Calculated properties

PBE run on AgBaPrSe3 in Cmcm finished: volume = 29.0 Å³/atom
HSE06+D3 run on K3Cr4F12 in No. 148 finished: computed least direct gap = 3.24 eV, density = 3.38 g/cm³